Computed values

clean (111) surface of copper in comparison with amorphous SiO<sub>2</sub> bearing 4.1 OH per square nanometer, initial uptake of trimethylaluminium after the inhibitor bis(dimethylamino)dimethylsilane (100 Pa; a full layer wherever it stays), precursor gas at 10 Pa | transition-state theory on r²SCAN+rVV10 (no better than guessing on published processes) (remark: this method missed its lab check on sticking probabilities; first steps on ideal surfaces, not a film's selectivity; one patch of a glass that a learned potential made; the limits are for a further step that takes 1 s or no time; the slab has a lower form; this approach missed its lab check on selectivity; uptake on Cu(111) may be too high; uptake on SiO2 is rough) | lower limit of log10 of the uptake rate on Cu(111) over that on SiO2 (150 °C) -2.6 | lower limit of log10 of the uptake rate on Cu(111) over that on SiO2 (250 °C) 3.0 | lower limit of log10 of the uptake rate on Cu(111) over that on SiO2 (350 °C) 2.7 | upper limit of log10 of the uptake rate on Cu(111) over that on SiO2 (150 °C) 6.0 | upper limit of log10 of the uptake rate on Cu(111) over that on SiO2 (250 °C) 6.0 | upper limit of log10 of the uptake rate on Cu(111) over that on SiO2 (350 °C) 5.9